| Crystal | Space group | Case | Functional | Remark | Result | experimental value |
|---|---|---|---|---|---|---|
| Ba2ZnSn | Fm-3m | Ca substituting for Ba, 1 in 16 | PET-OMat-S (machine-learned potential) | - | substitutional energy 0.10 eV | - |
| Sc6MgZnO2 | Fm-3m | - | MS0 | - | average volume per atom 17.5 A^3/atom | - |
| Pb3MgTe3Se | P1, no. 1 | - | HSE | - | calculated band gap Eg 1.05 eV | - |
| Zn3S2Te | Cc, no. 9 | - | r²SCAN | - | lattice constant a 6.890 Å; unit-cell edge length b 11.94 Å; unit-cell edge length c 6.881 Å | - |
| Ga2SeS | R3m, no. 160 | Se-site I, 1 in every 7 substituted | DFT-LDA | doubtful: it includes the strain energy of another functional's geometry | substitutional energy 1.38 eV | - |
| Ta2Ge | I4/mcm, no. 140 | - | r2SCAN+D3(BJ)-ATM | - | density of electronic states g(E) within roughly 0.4 eV on either side of the Fermi level 0.555 states/eV per atom | - |
| NiCr3 | Pm-3n, no. 223 | Ni-site Au, 1 in every 8 substituted | MS0 | - | density of electronic states g(E) within roughly 0.4 eV on either side of the Fermi level 1.299 states/eV per atom | - |
| Ag2ZnSnS4 (silver zinc tin sulfide) | I-42m, no. 121 | - | GGA-PBEsol | - | lattice constant a 5.473 Å; unit-cell edge length c 11.88 Å; mass per unit volume 4.927 g/cm³; mean NN distance 2.392 Å; Ag–neighbour distance averaged over the 4 closest atoms 2.494 Å | a = 5.786, c = 10.829 Å (pirquitasite, stannite type); Ag2ZnSnS4 (pirquitasite, I-4): density 4.822 g/cm³ (X-ray density, natural mineral) |
| ZnNi3 | I4/mmm, no. 139 | neutral Zn monovacancy, 32 atoms/cell | GGA-PBEsol | - | density of electronic states g(E) within roughly 0.4 eV on either side of the Fermi level 1.241 states/eV per atom; spin polarization P close to the Fermi level -35.55 %; total magnetic moment per cell 8.847 μB; maximum site-projected spin moment 0.479 μB | - |
| Ni2PtRh (110) | P4mm, no. 99 | 7.5 Å thick film | mBEEF | doubtful | WF 5.10 eV | - |
| GaMnLa3Se7 | P63, no. 173 | - | HSE | not the ground state | calculated max. energy gap near EF 2.373 eV; calculated E_gap (HOMO-LUMO) 2.373 eV; maximum site-projected spin moment 4.519 μB | - |
| MoPtNi2 | I4/mmm | neutral Mo vacancy, 32-atom cell, from the pure elements | r²SCAN | - | formation energy E_f 0.99 eV | - |
| SnAu2Sb (10-10) | R-3m, no. 166 | 11.7 Å thick film | GGA-PBEsol | - | calculated band gap Eg 0.00 eV | - |
| Sc3SbSe2 (010) | C2/c, no. 15 | 11.7 Å thick film | r²SCAN | - | mean NN distance 2.718 Å; separation of the film's two opposite outermost atomic planes 10.61 Å; shortest interatomic contact 2.615 Å | - |
| Nb5O2 | I4/mmm, no. 139 | - | optB88-vdW | - | calculated band gap Eg 0.00 eV | - |
| Ni3InSn5 | P6/mmm | neutral N interstitial, 27-atom cell, from the pure elements | SOGGA11 | doubtful: it includes the strain energy of another functional's geometry | formation energy E_f 1.73 eV | - |
| Zn9Hf2Sc | - | slab cut parallel to the (100) plane, roughly 8 angstroms thick, using the ordered phase's crystallographic axes, outermost zinc atoms replaced by silver | HSE | - | WF 4.11 eV | - |
| Pd3Mg2As2 | C2/m, no. 12 | - | LAK | - | density of electronic states g(E) within roughly 0.4 eV on either side of the Fermi level 0.355 states/eV per atom | - |
| TiSn2S2Se4 | C2/m | sheet, 1 layer | HSE06+D3 | - | cleavage energy Ecl 0.23 J/m^2 | - |
| Au8Rh | I4/mmm, no. 139 | - | r²SCAN | - | average volume per atom 17.1 A^3/atom | - |
| Rb3NiO2 | P41212 | neutral Rb vacancy (12-fold site), 24-atom cell, from the pure elements | r²SCAN | - | formation energy E_f 0.48 eV | - |
| NbRhPtPd | I-4m2 | Ir substituting for Rh, 20% Ir | r²SCAN | - | lattice constant a 3.945 Å; unit-cell edge length c 7.801 Å; avg. dopant–NN distance (12 neighbors) 2.779 Å; change in average atomic volume 0.160 % | - |
| La8GeSe7 | I4/mmm, no. 139 | Se-site P (site 2 of 2), 1 in every 14 substituted | GGA-PBEsol | - | substitutional energy 0.65 eV | - |
| Cr2FeAl | F-43m | (110) surface, 6.0 Å film | WC | doubtful | net magnetization 0.54 Bohr magnetons per atom | - |
| Rh6Ti2B | Fm-3m, no. 225 | neutral O in an interstitial position, 36 atoms/cell | r²SCAN | - | density of electronic states g(E) within roughly 0.4 eV on either side of the Fermi level 0.562 states/eV per atom | - |
| MnCu2Zn6 | C2/m | - | HSE | not the ground state | density of electronic states g(E) within roughly 0.2 eV on either side of the Fermi level 0.251 states/eV per atom; spin polarization P close to the Fermi level -22.90 %; maximum site-projected spin moment 4.203 μB | - |
| Ge9Si5 | Cm, no. 8 | neutral Ge monovacancy (site 1 of 9), in the silicon-rich limit, using a cell of 42 atoms | r2SCAN+rVV10 | doubtful: it includes the strain energy of another functional's geometry | formation energy E_f 3.19 eV | - |
| SrScCuTe3 | Cmcm | (110) surface, 4.0 Å film | r2SCAN+rVV10 | - | IP 4.83 eV | - |
| RhW | - | slab cut parallel to the (110) plane, approx. thickness: 8 Å, orientation: {100} (parent cubic basis), substitution: Ir for outermost Rh | r²SCAN | - | WF 4.91 eV | - |
| Ni2Rh3Ir2 | P-1, no. 2 | - | r²SCAN | - | density of electronic states g(E) within roughly 0.4 eV on either side of the Fermi level 1.343 states/eV per atom | - |
| IrNi3B2 | C2/m | (110) surface, 10.1 Å film | GGA-PBEsol | - | density of electronic states g(E) within roughly 0.2 eV on either side of the Fermi level 0.602 states/eV per atom | - |
| SrO2 (strontium peroxide) | Immm, no. 71 | (110) surface plane, 9.1 Å thick film | PBEsol+D3(BJ) | - | electron affinity 1.43 eV | - |